First-principles data

Task: estimate the r2SCAN+rVV10 result for K8At3Br4 [C2/m].
Answer: minimum K–Br interatomic distance 3.31 Å and minimum K–At interatomic distance 3.43 Å

Task: estimate the r2SCAN result for MnRuZr2 [Fm-3m, #225].
Answer: Fermi-level DOS projected onto Zr 4d orbitals (per eV per Zr atom) 0.78, Fermi-level DOS projected onto Mn 3d orbitals (per eV per Mn atom) 1.23 and Fermi-level DOS projected onto Ru 4d orbitals (per eV per Ru atom) 0.41

Q: What does HSE06 give for Ge2HfK2O7 [C2/c, #15]?
A: The calculated band-gap energy is 5.87 eV.

Task: estimate the r2SCAN result for PV2Zr [Cmcm, #63].
Answer: occupation n_4d per Zr atom 3.2, Zr 4d-band center vs. EF (occupied states) -1.86 eV, occupation n_3d per V atom 4.0, V 3d-band center vs. EF (occupied states) -1.52 eV, occupation n_3p per P atom 3.7 and P 3p-band center vs. EF (occupied states) -4.68 eV

Q: What does r2SCAN give for Sc3Co2Ni [P4/mmm]?
A: The d ln M/d ln V is 2.00 and the bulk modulus of elasticity is 106 GPa.

Task: estimate the r2SCAN result for Ga3Mg3Rh2 [Cmcm, #63].
Answer: unscreened Drude ħω_p 4.14 eV, lowest principal unscreened plasma frequency 3.35 eV, lowest bulk plasmon energy 14.94 eV, localised surface plasmon Q factor (−ε1/ε2) for 633 nm light 0.20, opaque-surface solar absorptance α_sol 38 % and VLT (10 nm film) 28 %

Q: What does r2SCAN give for PdPtTi2 [P4/mmm, #123] (remark: metallic, and in good metals electrons carry most of the heat)?
A: The electronic thermal conductivity κe at 300 K estimated using the Wiedemann-Franz law is 33 W/m·K, the bulk/shear modulus ratio is 2.39, the longitudinal sound velocity is 5.22 km/s, the transverse sound velocity is 2.70 km/s, the average sound speed v_avg is 3.03 km/s, the Debye temperature (ΘD) is 362 K and the minimum lattice contribution to the thermal conductivity is 0.96 W/m·K.

Task: estimate the r2SCAN result for NZn2Zr4 [Fd-3m, #227].
Answer: avg. Bader charge (Zr) 1.12 e, avg. Bader charge (Zn) -1.28 e and avg. Bader charge (N) -1.91 e

Task: estimate the r2SCAN result for D03 TaW3.
Answer: unscreened Drude ħω_p 7.05 eV, localised surface plasmon Q factor (−ε1/ε2) for 633 nm light 0.22, opaque-surface solar absorptance α_sol 37 %, VLT (10 nm film) 22 % and mean imaginary part of the interband dielectric function from 800 to 2500 nm 33

Q: What does r2SCAN+rVV10 give for Ba4P2S [Fd-3m, #227]?
A: The average volume per atom is 41.8 Å³ per atom.

Task: estimate the r2SCAN result for CuLa2Mg4Ni [Amm2, #38].
Answer: principal component of the electric field gradient at the nickel site 7.90 ×10²¹ V/m², Ni quadrupolar asymmetry parameter ηQ 0.00, Ni quadrupolar coupling constant CQ (absolute value) 30.9 MHz, highest Ni NQR frequency 15.5 MHz, principal component of the electric field gradient at the copper site 6.62 ×10²¹ V/m² and Cu quadrupolar asymmetry parameter ηQ 0.16

Q: What does r2SCAN+rVV10 give for C6H12O2 [P-1]?
A: The hole effective mass at 16° from the b axis is 17 mₑ and the hole eff. mass (8° from a) is 37 mₑ.

Task: estimate the r2SCAN+rVV10 result for GeSe2Zn [R3m, #160].
Answer: average volume per atom 23.6 Å³ per atom

Q: What does r2SCAN+rVV10 give for Ta2PtTe7 [C2/m]?
A: The average atomic basin volume of platinum from Bader analysis is 20.3 Å³, the average atomic basin volume of tantalum from Bader analysis is 15.0 Å³ and the average atomic basin volume of tellurium from Bader analysis is 32.4 Å³.

Q: What does r2SCAN give for AlCoFeGe [F-43m, #216]?
A: The d ln M/d ln V is 4.92 and the bulk modulus of elasticity is 168 GPa.

Task: estimate the r2SCAN+SOC result for Co2Hf3Ni [Cmmm, #65].
Answer: magnetic anisotropy energy density 0.82 MJ/m³, magnetic anisotropy energy (MAE) 0.24 meV per magnetic atom and μ₀M_spin 0.07 T

Task: estimate the r2SCAN result for Hf5S8 [R-3m, #166].
Answer: reflectance at 450 nm 25 %, reflectance at 550 nm 13 %, reflectance at 633 nm 32 % and reflectance at 650 nm 37 %

Task: estimate the r2SCAN result for BiCuS4Sn [Imma, #74].
Answer: ε″ (interband, 3 eV) 9.6 and ε″ (interband, 5 eV) 11

Q: What does r2SCAN give for Hf5Ru6Sb [Immm]?
A: The unscreened Drude ħω_p is 2.84 eV, the lowest principal unscreened plasma frequency is 2.25 eV, the lowest bulk plasmon energy is 15.05 eV, the opaque-surface solar absorptance α_sol is 50 %, the VLT (10 nm film) is 21 % and the width of the hyperbolic region is 0.00 eV.

Q: What does r2SCAN give for Sc6Ru5Cu [Immm]?
A: The C44 is 48.5 GPa, the C55 is 79.2 GPa and the C66 is 48.4 GPa.

Q: What does r2SCAN give for Ce2PbPt2 [P4/mbm, #127]?
A: The ρ × λ (worst axis) is 24.2 ×10⁻¹⁶ Ω m².

Task: estimate the r2SCAN+rVV10 result for Os(NH3)4(NO)Cl3 [I4mm].
Answer: cohesive energy with SOC 3.63 eV atom⁻¹

Task: estimate the r2SCAN result for Sc3Ru2Sn [P4/mmm].
Answer: average volume per atom 18.2 Å³ per atom

Q: What does r2SCAN give for CoMn2NZn [P4/mmm, #123]?
A: The Re εr at 633 nm wavelength is 1.1 and the imaginary dielectric function ε2(633 nm) is 17.